Computed values

Calculations on PdNi3GeSi (space group P3m1) with HSE06 yield a mean density of states in a window of roughly ±0.4 eV centred on EF of 0.327 states/eV per atom.
Calculations on a neutral Xe interstitial in BaOs4Sb12 (space group Im-3) (34-atom cell) with PBEsol (remark: doubtful: the cell, or its vacuum, may be too small for this result) yield a mean density of states in a window of roughly ±0.4 eV centred on EF of 0.328 states/eV per atom.
Calculations on Cu2HgSnSe3Te (space group Cm) with GAM yield a mean density of states in a window of roughly ±0.4 eV centred on EF of 0.145 states/eV per atom.
With r2SCAN+SOC, we obtain for a Hf-for-Zr substitution in zirconium platinum silicide (Zr2PtSi2) (space group C2/m) (1 in every 14 substituted) a mean density of states in a window of roughly ±0.4 eV centred on EF of 0.504 states/eV per atom.